{"compound": "hydroxylated α-cristobalite SiO2(101) with 4.9 single silanols per nm²", "system": "reaction O-HfI3* + H2O → O-HfI2(OH)* + HI (co-reactant's ligand exchange; following O-H* + HfI4 → O-HfI3* + HI; the grafted Hf is bonded to one O and one OH of the surface), 1.63 nm² surface cell", "method": "transition-state theory on rev-vdW-DF2//r2SCAN+rVV10", "remark": "r2SCAN+rVV10 missed its lab check on barriers; the products lie above the transition state", "log10(rate/s⁻¹) per free site from the gas at 1 Torr, 200 °C": 4.3, "log10(rate/s⁻¹) per free site from the gas at 1 Torr, 300 °C": 4.0, "log10(rate/s⁻¹) per free site from the gas at 1 Torr, 400 °C": 3.8, "log10 of the surface reaction rate constant in s⁻¹, starting from the adsorbed state, at 100 °C": 2.6, "log10 of the surface reaction rate constant in s⁻¹, starting from the adsorbed state, at 200 °C": 4.8, "log10 of the surface reaction rate constant in s⁻¹, starting from the adsorbed state, at 300 °C": 6.3}
{"compound": "Si(100)-(2×1), with one F on each dimer atom", "system": "etch step F2(g) → F (on a further Ge and a further Si) + F (on a further Si), with the surface's Ge-Si parted (the first reaction of F2 near the Si-Ge back bond of (*Ge)SiF3; once the site has reacted with 2 F2; Ge in place of three of the site's Si neighbours), 1.18 nm² cell", "method": "transition-state theory on HSE06-D3(BJ)//r2SCAN+rVV10", "remark": "r2SCAN+rVV10 missed its lab check on barriers; a lower path may exist; another bond may react more easily; the saddle may be that of another motion", "log10(rate/s⁻¹) per free site, from the gas at 1 Torr and 25 °C": -0.1, "log10(rate/s⁻¹) per free site, from the gas at 1 Torr and 250 °C": 1.3, "log10(rate/s⁻¹) per free site, from the gas at 1 Torr and 600 °C": 2.1}